Calculated properties

According to r2SCAN meta-GGA, Ta2TiSb (space group Ama2, #40) has an electronic density of states N(E_F) with SO coupling of 1.06 per eV per atom.
According to r2SCAN+U, Cr3Zn2O8 (space group P-1, #2) has a NN Cr–O separation of 1.80 Å and a NN Zn–O separation of 1.93 Å.
According to r2SCAN meta-GGA, Mo2Pt (space group I41/amd) has an imaginary part of the interband dielectric function at 0.5 eV of 161, an imaginary part of the interband dielectric function at 0.75 eV of 83, an imaginary part of the interband dielectric function at 1 eV of 59, an imaginary part of the interband dielectric function at 1.25 eV of 51, an imaginary part of the interband dielectric function at 1.5 eV of 44 and an imaginary part of the interband dielectric function at 2 eV of 31.
At the r2SCAN meta-GGA level, Ag2Mg2Ba (space group I4/mmm, #139) shows a number of electrons in occupied 5p states per Ba atom of 6.0, an occupied Ba 5p band center relative to the Fermi level of -14.14 eV, a number of electrons in occupied 4d states per Ag atom of 9.9 and an occupied Ag 4d band center relative to the Fermi level of -5.11 eV.